{"compound": "amorphous Al₂O₃ on cubic bixbyite In₂O₃(001)", "system": "Hf on In's site with added H (charge +2; 3.6 Å into the bixbyite In2O3 from the interface; nearest its centre are H at 1.5 Å, Hf at 1.5 Å and O at 1.8 Å) in a stack", "method": "PBEsol on HSE06 geometries", "remark": "atoms' shifts narrowly missed their lab check; one small model of the interface", "initial-state In 3d binding energy shift due to the defect, for a single atom 3.8 Å from the defect centre [eV]": 0.58, "initial-state In 3d binding energy shift due to the defect, for a single atom 3.9 Å from the defect centre [eV]": 0.66, "initial-state O 1s binding energy shift due to the defect, for a single atom 4.9 Å from the defect centre [eV]": 0.57, "initial-state O 1s binding energy shift due to the defect, for a single atom 5.0 Å from the defect centre [eV]": 0.71}